Calculated properties

We ran PBE on tetragonal NaBiTi2O6 (sodium bismuth titanium oxide) in P4mm (remark: doubtful) and found that its hole mass (harmonic mean over directions) is 1.536 m_e.
When CaF2 in Fm-3m (+1% biaxial strain in the (111) plane, other dimensions held) is calculated with r2SCAN, the hole mass (harmonic mean over directions) is 2.022 m_e, the energy relative to the unstrained cell is 1.636 meV/atom and the mean in-plane stress, positive in tension is 1.918 GPa.
We ran PBE on LiHgPO4 in Pnma and found that its hole mass (harmonic mean over directions) is 1.810 m_e.
We ran r2SCAN+D3(BJ) on rhombohedral YSc5In2N8 (yttrium scandium indium nitride) in R3m and found that its hole mass (harmonic mean over directions) is 0.441 m_e.
We ran GLLB-SC on trigonal MgCdSSe in P3m1 (+1.2% uniaxial strain along [11-20]) and found that its hole mass (harmonic mean over directions) is 0.562 m_e.
We ran LDA on cubic Ba2BiTaO6 (barium bismuth tantalum oxide) in Fm-3m (on the lattice of Pb2BiTaO6) and found that its hole mass (harmonic mean over directions) is 0.351 m_e.
We ran PBE on monoclinic CaLa2ZrO6 (calcium lanthanum zirconium oxide) in P2_1/c (remark: doubtful) and found that its hole mass (harmonic mean over directions) is 2.181 m_e.
When orthorhombic CdZn3Se3Te in Pmm2 (+5.4% shear strain between [010] and [100]) is calculated with PBE, the hole mass (harmonic mean over directions) is 0.171 m_e, the energy relative to the unstrained cell is 3.417 meV/atom and the shear stress is 0.760 GPa.
When rhombohedral MgZnSi2O6 in R3 is calculated with PBE+D3(BJ) (remark: doubtful), the hole mass (harmonic mean over directions) is 2.304 m_e.
When orthorhombic Si2GeO6 in C222 (+2.25% biaxial strain in the (001) plane) is calculated with vdW-DF2 (remark: doubtful), the hole mass (harmonic mean over directions) is 2.829 m_e.
We ran rSCAN on a sheet of WMoSe4 (+2% biaxial strain in its plane) (remark: doubtful) and found that its hole mass (harmonic mean over directions) is 0.483 m_e.
When vacancy-ordered double perovskite Cs2SnBr6 in Fm-3m is calculated with PBE (remark: doubtful), the hole mass (harmonic mean over directions) is 1.378 m_e.
When Rb2CuBiCl6 in P-3m1 is calculated with PBE (remark: doubtful), the hole mass (harmonic mean over directions) is 4.508 m_e.
When orthorhombic BaSrHf2O6 (barium strontium hafnium oxide) in Amm2 is calculated with r2SCAN+rVV10 (remark: doubtful), the hole mass (harmonic mean over directions) is 1.239 m_e.
When trigonal Se (+3% biaxial strain in the (0001) plane, other dimensions held) is calculated with r2SCAN+D3(BJ), the hole mass (harmonic mean over directions) is 0.473 m_e, the energy relative to the unstrained cell is 3.743 meV/atom and the mean in-plane stress, positive in tension is 0.669 GPa. In experiments on unstrained Se (trigonal, P3121), the hole mass is 1.4 m_e (density-of-states).
We ran PBE on Sr3GeSe4 in Pm-3m and found that its hole mass (harmonic mean over directions) is 0.145 m_e.
When trigonal ScAl3O6 (scandium aluminum oxide) in P-3m1 is calculated with PBE, the hole mass (harmonic mean over directions) is 0.819 m_e.
We ran r2SCAN+D3(BJ) on orthorhombic BrF3 in Cmc2_1 (+1% biaxial strain in the (001) plane) and found that its hole mass (harmonic mean over directions) is 2.121 m_e.
When rhombohedral Ag3PS3 in R3c is calculated with r2SCAN, the hole mass (harmonic mean over directions) is 0.566 m_e.
When monoclinic MgZn4O5 (magnesium zinc oxide) in Cm (-1% biaxial strain in the (100) plane) is calculated with PBE, the hole mass (harmonic mean over directions) is 0.550 m_e, the energy relative to the unstrained cell is 1.527 meV/atom and the mean in-plane stress, positive in tension is -1.840 GPa.
When monoclinic K2GeBr6 in P2_1/c is calculated with LAK (remark: doubtful), the hole mass (harmonic mean over directions) is 1.850 m_e.
When tetragonal NaLaHf2O6 (sodium lanthanum hafnium oxide) in P4/mmm is calculated with PBE (remark: doubtful), the hole mass (harmonic mean over directions) is 1.420 m_e.
When M'-YTaO4 (+0.5% biaxial strain in the (100) plane) is calculated with PBEsol, the hole mass (harmonic mean over directions) is 1.843 m_e, the energy relative to the unstrained cell is 0.402 meV/atom and the mean in-plane stress, positive in tension is 1.349 GPa.
When trigonal BeZn3S4 (beryllium zinc sulfide) in P3m1 is calculated with PBEsol, the hole mass (harmonic mean over directions) is 0.475 m_e, the shear modulus (Hill average) is 37.59 GPa, the Young's modulus (Hill average) is 97.79 GPa, the elastic constant C11 is 130.9 GPa and the elastic constant C12 is 58.79 GPa.